First-principles data

Hf on Al's site next to Hf on Al's site in wurtzite AlN (space group P63mc) (charge 0, spin 1, about Cs symmetry, nucleus: Al with 4 N at 1.88 to 1.91 Å, 3.04 Å from the atom with the most spin) was studied in HSE06 (remark: the ground state is unsure; the isotropic part lacks core polarization), where its principal ²⁷Al hyperfine value (smallest in size) equals -0.01 MHz, its principal ²⁷Al hyperfine value (middle in size) equals 0.45 MHz and its principal ²⁷Al hyperfine value (largest in size) equals 6.92 MHz.
Within HSE06, interstitial Rh in alpha-Al2O3 (space group R-3c, rhombohedral) (charge 0, spin 1/2, about C1 symmetry, nucleus: Al with 5 O at 1.78 to 2.20 Å and 1 Rh at 2.16 Å, 2.16 Å from the atom with the most spin) (remark: the isotropic part lacks core polarization) is found to have a principal ²⁷Al hyperfine value (smallest in size) of -68.5 MHz, a principal ²⁷Al hyperfine value (middle in size) of -68.5 MHz and a principal ²⁷Al hyperfine value (largest in size) of -72.1 MHz.